Computed values

Task: estimate the r2SCAN result for Si migration by the vacancy mechanism in OsAl (space group Pm-3m) (starting from Si on Os's site and a vacancy of Os, whose lowest pair has Si moved to Al's site) (remark: not checked against measurements; an upper bound; activation energies built on it missed their lab check).
Answer: migration energy for three-dimensional diffusion 2.57 eV and highest saddle-point energy for solute jumps, relative to the most stable solute–vacancy pair 1.88 eV

Q: What does RPBE on r2SCAN geometries give for interstitial Ga diffusion in niobium disilicide (NbSi$_2$) (space group P6$_2$22, hexagonal) (remark: not checked against measurements)?
A: The diffusion barrier along [001] is 0.60 eV, the migration energy for three-dimensional diffusion is 0.65 eV and the dissolution energy of Ga at the rate-limiting saddle point (reference: bulk gallium) is 4.15 eV.

Q: What does r2SCAN give for diffusion of the $\mathrm{Ti_{Sc}}$-$\mathrm{V_{Sc}}$ complex in cubic scandium oxide (space group Ia$\bar{3}$, cubic) (path: the lowest for long-range travel, charge -2) (remark: not checked against measurements)?
A: The migration energy barrier is 2.90 eV.

Task: estimate the PBEsol on r2SCAN geometries result for Bi diffusion via vacancies in nickel disilicide (NiSi$_2$) (space group Fm$\bar{3}$m, cubic) (on Si's site, paired with a vacancy of Si) (remark: not checked against measurements; an upper bound; activation energies built on it missed their lab check).
Answer: migration energy for three-dimensional diffusion 1.50 eV and highest saddle-point energy for solute jumps, relative to the most stable solute–vacancy pair 0.51 eV

Task: estimate the optB86b-vdW on r2SCAN geometries result for Nb migration by the vacancy mechanism in TiB2 (space group P6/mmm) (on Ti's site, paired with a vacancy of Ti) (remark: not checked against measurements; activation energies built on it missed their lab check).
Answer: in-plane migration barrier, (001) plane 7.20 eV, upper bound on the migration barrier for three-dimensional diffusion 10.42 eV and highest saddle-point energy for solute jumps, relative to the most stable solute–vacancy pair 7.20 eV

Q: What does PBEsol give for interstitial Al diffusion in fluorite calcium fluoride (path: the lowest for long-range travel, charge +1) (remark: not checked against measurements)?
A: The migration energy barrier is 1.16 eV.

Task: estimate the optB86b-vdW on r2SCAN geometries result for Pd diffusion via vacancies in zirconium carbide (ZrC) (space group Fm$\bar{3}$m, cubic) (on Zr's site, paired with a vacancy of Zr) (remark: not checked against measurements; a lower path may be missing; activation energies built on it missed their lab check).
Answer: migration energy for three-dimensional diffusion 4.59 eV and highest saddle-point energy for solute jumps, relative to the most stable solute–vacancy pair 4.36 eV

Task: estimate the PBEsol on r2SCAN geometries result for K diffusion via vacancies in molybdenum (Mo) (space group Im$\bar{3}$m, cubic) (on Mo's site, paired with a vacancy of Mo) (remark: not checked against measurements).
Answer: migration energy for three-dimensional diffusion 1.93 eV, highest saddle-point energy for solute jumps, relative to the most stable solute–vacancy pair 1.93 eV and solute–vacancy binding enthalpy at 0 K (positive when the pair is bound) 1.08 eV

Task: estimate the r2SCAN result for Be migration by the interstitial mechanism in TaN (space group P-62m) (remark: not checked against measurements).
Answer: diffusion barrier along [001] 1.06 eV and migration energy for three-dimensional diffusion 2.28 eV

Q: What does RPBE on r2SCAN geometries give for interstitial Fe diffusion in ditungsten carbide (W$_2$C) (space group P$\bar{3}$1m, trigonal) (remark: not checked against measurements)?
A: The in-plane migration barrier, (001) plane is 1.63 eV, the migration energy for three-dimensional diffusion is 1.63 eV and the dissolution energy of Fe at the rate-limiting saddle point (reference: bulk iron) is 4.80 eV.

Q: What does r2SCAN give for Sn diffusion via vacancies in tantalum disilicide (TaSi$_2$) (space group P6$_2$22, hexagonal) (on Si's site, paired with a vacancy of Si) (remark: not checked against measurements; activation energies built on it missed their lab check)?
A: The diffusion barrier along [1$\bar{1}$0] is 1.06 eV, the upper bound on the migration barrier for three-dimensional diffusion is 1.14 eV and the highest saddle-point energy for solute jumps, relative to the most stable solute–vacancy pair is 0.75 eV.

Q: What does PBEsol on r2SCAN geometries give for interstitial Be diffusion in tantalum carbide (TaC) (space group Fm$\bar{3}$m, cubic) (remark: not checked against measurements)?
A: The migration energy for three-dimensional diffusion is 2.36 eV and the dissolution energy of Be at the rate-limiting saddle point (reference: bulk beryllium) is 5.85 eV.

Q: What does r2SCAN give for diffusion of the pair of substitutional Mn and a vacancy on Al sites in bulk θ-CuAl2 (remark: not checked against measurements)?
A: The activation energy for migration is 0.83 eV.

Task: estimate the r2SCAN result for Sc migration by the vacancy mechanism in Ta2N (space group P-31m) (on Ta's site, paired with a vacancy of Ta) (remark: not checked against measurements; activation energies built on it missed their lab check).
Answer: in-plane migration barrier, (001) plane 3.75 eV, upper bound on the migration barrier for three-dimensional diffusion 4.44 eV and highest saddle-point energy for solute jumps, relative to the most stable solute–vacancy pair 2.83 eV

Q: What does optB86b-vdW on r2SCAN geometries give for Ir diffusion via vacancies in divanadium nitride (V$_2$N) (space group P$\bar{3}$1m, trigonal) (on V's site, paired with a vacancy of V) (remark: not checked against measurements; activation energies built on it missed their lab check)?
A: The in-plane migration barrier, (001) plane is 2.65 eV, the upper bound on the migration barrier for three-dimensional diffusion is 3.38 eV and the highest saddle-point energy for solute jumps, relative to the most stable solute–vacancy pair is 2.08 eV.

Q: What does optB86b-vdW on r2SCAN geometries give for Os diffusion via vacancies in niobium carbide (NbC) (space group Fm$\bar{3}$m, cubic) (on Nb's site, paired with a vacancy of Nb) (remark: not checked against measurements; activation energies built on it missed their lab check)?
A: The migration energy for three-dimensional diffusion is 4.43 eV and the highest saddle-point energy for solute jumps, relative to the most stable solute–vacancy pair is 3.03 eV.

Q: What does RPBE on r2SCAN geometries give for interstitial Sn diffusion in tantalum hemicarbide (Ta$_2$C) (space group P$\bar{3}$m1, trigonal) (remark: not checked against measurements)?
A: The in-plane migration barrier, (001) plane is 2.90 eV, the upper bound on the migration barrier for three-dimensional diffusion is 3.67 eV and the dissolution energy of Sn at the rate-limiting saddle point (reference: bulk tin) is 11.57 eV.

Q: What does HSE06 give for interstitial Pd diffusion in sapphire (alumina) (path: the lowest for long-range travel, charge +2) (remark: a change of spin could lower the barrier; not checked against measurements)?
A: The migration energy barrier is 3.05 eV and the migration volume ΔV$_m$ = ∂E$_m$/∂P is 4.6 Å^3.

Task: estimate the PBEsol on r2SCAN geometries result for Ag diffusion via vacancies in molybdenum monocarbide (MoC) (space group P$\bar{6}$m2, hexagonal) (on Mo's site, paired with a vacancy of Mo) (remark: not checked against measurements; activation energies built on it missed their lab check).
Answer: in-plane migration barrier, (001) plane 3.46 eV, upper bound on the migration barrier for three-dimensional diffusion 3.80 eV and highest saddle-point energy for solute jumps, relative to the most stable solute–vacancy pair 2.66 eV

Task: estimate the RPBE result for diffusion of the pair of substitutional Sb and a vacancy on Si sites along the (112)[1-10] symmetric tilt grain boundary in C11b WSi2 (remark: not checked against measurements).
Answer: diffusion barrier along [1$\bar{1}$0] 2.99 eV, diffusion barrier along [11$\bar{1}$] 4.09 eV, lowest-direction migration energy relative to bulk 2.01 eV and migration barrier in the easiest direction minus the bulk's, plus the segregation energy -0.93 eV

Q: What does PBEsol on r2SCAN geometries give for Rh diffusion via vacancies in Ni$_2$Al$_3$ (space group P$\bar{3}$m1, trigonal) (on Ni's site, paired with a vacancy of Ni) (remark: not checked against measurements; activation energies built on it missed their lab check)?
A: The in-plane migration barrier, (001) plane is 2.67 eV, the upper bound on the migration barrier for three-dimensional diffusion is 2.74 eV and the highest saddle-point energy for solute jumps, relative to the most stable solute–vacancy pair is 2.74 eV.

Task: estimate the optB86b-vdW on r2SCAN geometries result for interstitial Be diffusion in tantalum diboride (TaB$_2$) (space group P6/mmm, hexagonal) (remark: not checked against measurements).
Answer: migration energy for three-dimensional diffusion 2.10 eV, dissolution energy of Be at the rate-limiting saddle point (reference: bulk beryllium) 6.77 eV, energy cost of the true interstitial over the most stable form, where it replaces a host atom on its site 1.52 eV and migration barrier for purely interstitial diffusion, without occupying a host lattice site 0.58 eV

Q: What does HSE06 give for vacancy diffusion on the O sublattice along the (100) twin boundary of monoclinic ZrO$_2$ (charge 0) (remark: the same calculation in r2SCAN missed its lab check; not relaxed in its magnetic state)?
A: The diffusion barrier along [001] is 1.58 eV.

Task: estimate the optB86b-vdW on r2SCAN geometries result for interstitial Pt diffusion in niobium diboride (NbB$_2$) (space group P6/mmm, hexagonal) (remark: not checked against measurements).
Answer: in-plane migration barrier, (001) plane 4.38 eV, upper bound on the migration barrier for three-dimensional diffusion 4.46 eV, dissolution energy of Pt at the rate-limiting saddle point (reference: bulk platinum) 11.00 eV, energy cost of the true interstitial over the most stable form, where it replaces a host atom on its site 4.29 eV and migration barrier for purely interstitial diffusion, without occupying a host lattice site 0.09 eV